{"compound": "thermal ALD of Ru on Ru(0001) from Ru(EtCp)(dmpd), then CH3CH2I, then H2", "system": "doses: 10 Pa for 2 s then 100 Pa for 10 s then 100 Pa for 10 s, with 5 s purges, dmpd: 2,4-dimethylpentadienyl", "method": "a mean-field microkinetic model on optB88-vdW//rev-vdW-DF2 (worse than guessing on published processes)", "remark": "this model missed its lab check; the model has no sink for the precursor's carbon, so any that stays limits growth; no growth of Ru, with solid C favoured; that may be false, as this functional puts deposition too far uphill; not yet steady", "net GPC (Ru, 200 °C) [atoms/nm²]": 0.0072}